r2SCAN+rVV10 run on P63/mmc Sr(10-10) on Pbcn Mo2C(111) finished: ideal work of separation (W_sep) = 2.28 J m-2, minimum interfacial distance = 2.61 angstrom, CPD = -1.57 eV
r2SCAN+rVV10 with HSE06 band edges run on Ir(111)/K-terminated KMgF₃(001) (cubic perovskite structure) finished: Schottky barrier to the conduction band = 6.12 eV
r2SCAN+rVV10 run on I4/mmm Pa(101) on Fm-3m CrN(100) (remark: this method failed a lab check: work of separation) finished: ideal work of separation (W_sep) = 3.35 J m-2
r2SCAN+rVV10 run on Mo₅Si₃(100)/CaSe(100) finished: minimum interfacial distance = 2.58 angstrom, interface dipole = 1.29 eV
HSE06 with spin–orbit coupling run on Ga₀.₉₃₇₅In₀.₀₆₂₅As/Ga₀.₅In₀.₅P heterojunction on AlP₀.₇₅Sb₀.₂₅(001) finished: Ec(In₀.₅Ga₀.₅P) - Ec(In₀.₀₆₂₅Ga₀.₉₃₇₅As) = 0.246 eV, Ev(In₀.₀₆₂₅Ga₀.₉₃₇₅As) - Ev(In₀.₅Ga₀.₅P) = 0.500 eV, calculated bandgap of Ga0.9375In0.0625As = 1.20 eV, calculated bandgap of Ga0.5In0.5P = 1.95 eV
r2SCAN+rVV10 with HSE06 band edges run on cubic PbTiO₃(100)/Sb₂Se₃(100) heterojunction finished: Ev(PbTiO₃) - Ev(Sb₂Se₃) = -0.514 eV, Ec(PbTiO₃) - Ec(Sb₂Se₃) = 0.852 eV
r2SCAN+rVV10 run on Co₂FeAl(111)/Au(100), fit 4 finished: ideal work of separation (W_sep) = 3.30 J m-2, minimum interfacial distance = 2.50 angstrom, CPD = -1.06 eV
r2SCAN+rVV10 with HSE06 band edges run on Pmn21 Cu2MgSiS4(110) on P42/mnm SnO2(100) finished: Ev(Cu₂MgSiS₄) - Ev(SnO₂) = 2.68 eV, Ec(Cu₂MgSiS₄) - Ec(SnO₂) = 2.94 eV
r2SCAN+rVV10 with HSE06 band edges run on R-3m NaTlO2(10-14) on C2/m In2Ge2O7(010) finished: Ev(NaTlO₂) - Ev(In₂Ge₂O₇) = 0.935 eV, Ec(NaTlO₂) - Ec(In₂Ge₂O₇) = -1.12 eV
r2SCAN+rVV10 with HSE06 band edges run on R-3m BaGeF6(11-20) on Imm2 SrSi6N8(100) finished: Ev(BaGeF₆) - Ev(SrSi₆N₈) = -4.78 eV, Ec(BaGeF₆) - Ec(SrSi₆N₈) = -0.669 eV
r2SCAN+rVV10 run on TiW(111) [bcc (111)]/Rh(111) finished: ideal work of separation (W_sep) = 5.56 J m-2, minimum interfacial distance = 2.30 angstrom, CPD = -1.87 eV
r2SCAN+rVV10 run on V₂B₃(010)/FeAs₂(101) (remark: this method failed a lab check: work of separation) finished: ideal work of separation (W_sep) = 4.11 J m-2